Task: estimate the RS-DDH result for triclinic C$_9$H$_5$N (P$\bar{1}$) (P = 1.5 GPa).
Answer: calculated smallest direct gap 4.933 eV